DFT results

PBE+D3(BJ) gives InCd3 in No. 71 (+1.6% uniaxial deformation along [100], cell otherwise fixed) a N(E) within ~0.2 eV of EF of 0.358 states/eV per atom, a ⟨vF⟩ of 11.54 10⁵ m/s and a uniaxial stress σ (positive in tension) of 1.174 GPa.
rev-vdW-DF2 predicts that PbGe2SnTe5 in No. 156 has a N(E) within ~0.2 eV of EF of 0.498 states/eV per atom.
DFT (PBEsol) predicts that CuAgCo in No. 44 (at 3 GPa) has a N(E) within ~0.2 eV of EF of 1.358 states/eV per atom, a ⟨vF⟩ of 2.273 10⁵ m/s, a DOS spin polarization near EF of -76.00 % and a maximum spin magnetic moment on a single atom of 1.553 μB.
DFT (PBE) predicts that Zr3Ag in Pm-3m (-1.5% biaxial strain in the (001) plane, other dimensions held) has a N(E) within ~0.2 eV of EF of 1.255 states/eV per atom and a ⟨vF⟩ of 2.988 10⁵ m/s.